Simulation summary

At the HSE06 on r2SCAN geometries level, an O atom (neighbours Ga at 1.82 Å (which has 4 O), Ga at 1.84 Å (4 O), Ga at 2.01 Å (5 O); 2.35 Å from the defect) at interstitial H (charge -1; as H on metal; nearest metals In at 1.7 Å, Ga at 1.9 Å, Ga at 2.9 Å, In at 3.4 Å and In at 3.5 Å) in am-InGaZnO4 (remark: such values missed their lab check; a learned potential made the glass; usually not the lowest form at this charge) shows an oxygen-17 quadrupolar coupling C_Q of 5.21 MHz and an EFG asymmetry parameter η of 0.63.